the reaction HCHO* → HCO* + H* on Mo(110) precovered with 1.7 PhEt per nm², 1.75 nm² cell, PhEt: ethylbenzene by rev-vdW-DF2 (remark: this method missed its lab check on clean surfaces' barriers; the search may have missed a lower arrangement of the layer; the clean surface's cell may differ in width) -> transition-state energy relative to that on the clean surface, both referenced to the gas phase 0.00 eV
reaction Ni(dmap)2* → Ni(CH3N(CH3)CH2C(CH3)O)(dmap)* + H* on Ni/Si-terminated NiSi(111) precovered with 5.2 Cl per nm², 1.54 nm² cell, dmap: 1-dimethylamino-2-propoxide by r²SCAN+rVV10//rev-vdW-DF2 (remark: the same calculation in rev-vdW-DF2 missed its lab check on clean surfaces' barriers; the layer rearranges into a higher form than its reference, and a lower one may exist; the search may have missed a lower arrangement of the layer) -> transition-state energy relative to the adsorbed reactant 1.63 eV, transition-state energy referenced to the vapor-phase reactant -1.29 eV
the transition state of the gas-phase addition MoOCl3 + BCl3 → Mo(BCl2O)Cl4, doublet path, step 2 of 2 by ωB97X-D3(BJ) -> B–Cl distance (bond broken in the reaction) 2.28 Å, B–Cl Mayer BO (bond cleaved in the reaction) 0.39, Mo–Cl separation for the bond created by the reaction 2.42 Å, bond order (Mayer) of the Mo–Cl bond formed on going from reactants to products 0.80, B–O separation for the bond created by the reaction 1.45 Å, bond order (Mayer) of the B–O bond formed on going from reactants to products 0.91
amorphous oxide of In and Ga in the atomic ratio 1:1, O atom (neighbours Ga at 1.82 Å (which has 4 O), Ga at 2.05 Å (5 O), In at 2.19 Å (5 O); 2.48 Å from the defect) at an O vacancy with one H 3.3 Å away (charge -1; as H on metal; the missing O was bonded to 1 In and 2 Ga; the metals nearest to the vacant site are In at 1.5 Å, Ga at 1.7 Å, Ga at 2.7 Å, Ga at 3.5 Å and In at 3.7 Å) by HSE06 on r²SCAN geometries (remark: such values missed their lab check; a learned potential made the glass; metals trap two of the electrons, and in HSE06 such forms are almost never as stable as charge +1) -> electric quadrupole coupling constant C_Q of the O-17 nucleus 5.97 MHz, EFG tensor asymmetry 0.09